DFT results

- ZrCu2P2 (zirconium copper phosphide) [P-3m1], r2SCAN structure: r2SCAN + SOC + Boltzmann transport with a constant mean free path (remark: the same calculation in r2SCAN missed its lab check; the mean Hall coefficient's sign depends on the scattering that is assumed) 295 K ordinary Hall coeff. (low field, B along a, − for electrons, + for holes) -8.83 ×10⁻¹⁰ m³/C, ordinary weak-field Hall coefficient at 295 K with the field along the c axis (negative for electron-like carriers) 14.2 ×10⁻¹⁰ m³/C, direction-averaged ordinary low-field Hall coefficient R_H at 295 K (negative for electrons) -1.16 ×10⁻¹⁰ m³/C
- reaction Ru(PhEt)(chd)* → Ru(cyclo[C(CH2CH2)CHCHCHCHCH])(chd)* + H* on Ru(10-15), PhEt: ethylbenzene, chd: 1,3-cyclohexadiene: harmonic transition-state theory on optB88-vdW//rev-vdW-DF2 (remark: the same calculation in rev-vdW-DF2 missed its lab check on barriers) log10 of the reactive uptake coefficient per gas-surface collision at T = 300 °C 0.0
- a-Al2O3 with a surface OH coverage of 7.2 per nm², reaction O-H* + MoCp2H2 → O-MoH2(C5H5)* + CpH (MoCp2H2 = bis(cyclopentadienyl)dihydridomolybdenum) at a full inhibitor layer of acetylacetone (enol) (bound by Hacac + OH* → C5H7O2* + H2O; 3.6 per nm²), less one molecule per cell,, 1.11 nm² cell: rev-vdW-DF2//r2SCAN+rVV10 (remark: not checked against measurements; one patch of a glass that a learned potential made; the separated products may be too high; the slab has a lower form) reaction energy from the separated reactants to the separated products 1.50 eV
- single tantalum solute atom on a substitutional site 3.1 Å below the (100) surface of tungsten: BEEF-vdW on rescaled rev-vdW-DF2 geometries (remark: the same calculation in rev-vdW-DF2 missed its lab check on pure metals) Ta_W defect formation energy with chemical potentials from solid Ta and solid W -0.43 eV, energy of the impurity at this site relative to the same kind of site 4.6 Å deep (negative means more stable here) -0.16 eV
- interstitial H in a stack of orthorhombic Hf0.5Zr0.5O2 between TiN(111) electrodes with 5.6 more O per nm², 2.5 Å from the electrode's outer plane at interface 1, 6.3×10¹³ per cm²: DFT-PBEsol (remark: one site in one model; the oxide holds a little charge at the Fermi level; only its sign was checked against measurements) shift in electron barrier height (positive if the EWF increases) 0.11 eV
- polar Pca2_1 Hf0.5Zr0.5O2(001) slab between the (110) faces of two tungsten electrodes shorted together, 8 cation planes thick, ordered alloy, bcc W strained to fit the film, abrupt single-domain model, polarization counted from cubic fluorite, with Y in place of all the outermost cations and 1/2 O removed for each outermost cation at its top interface, polarized toward the top interface: LDA on r2SCAN+rVV10 geometries (remark: not checked against measurements) out-of-plane internal field E_int in the film (positive if parallel to the polarization) -2.1 MV/cm
- clean m-HfO2(-111), C atom (bonded to 3 H and In; C-In 2.16 Å) of intact adsorbed InMe3, coverage 0.76 per nm²: HSE06 ΔSCF on r2SCAN+rVV10 geometries (remark: not checked against measurements) chemical shift ΔE_b of the C 1s core level relative to C with 3 H and one In as bonded neighbours in an isolated In(CH3)3 molecule -0.77 eV
- charge-compensated Ca-doped tetragonal HfO2 (P42/nmc) with Ca on 3.12% of cation sites and vacancies on 1.56% of O sites, clamped to the polar phase's (111) plane at +2% biaxial strain, in its own lowest orientation, one quasi-random Hf31CaO63 cell: r2SCAN+rVV10 (remark: this method missed its lab check; the tetragonal cell is distorted, and is tetragonal only on average) ΔE vs. polar Pca21 film 33.4 meV per formula unit
- Sc-rich antiphase boundary on (1 0 1) with displacement vector 1/2[1 -1 0] in L12 Al3Sc: RPBE (remark: not checked against measurements) APB formation energy per unit area, elemental Al as the reservoir 0.741 J m-2
- reaction cyclo[CH(SiI3)CHCHCHCH]* → cyclo[CH(SiI2)CHCHCHCH]* + I* on Si-terminated C49-TiSi2(021) (axes a < c < b): RPBE//rev-vdW-DF2 E_TS relative to the gas-phase reactant 0.89 eV
- SiC [P63mc], Ti on Si's site at the Si core of the Frank partial of vacancy type, 4H polytype, Burgers vector 1/4[0001], line along ⟨11-20⟩, fault plane (0001), lowest core structure found, one defect per 12.3 Å of line: DFT-r2SCAN Ti nearest-neighbour distance at the dislocation core (q = 0) 1.98 angstrom, Loewdin partial charge of the titanium atom at the dislocation core, for overall defect charge 0 1.09 e, core-centre distance of the minimum-energy site, charge 0 1.6 angstrom, ΔV/V (Voronoi) of its most favorable site in the clean core (q = 0) 11.2 %
- gas-phase dissociative electron attachment e⁻ + SiH3(OMe) → SiH3 + OCH3⁻: B2GP-PLYP-D3(BJ)//ωB97X-D3(BJ) (remark: not checked against measurements) thermochemical threshold E_th(0 K) 3.19 eV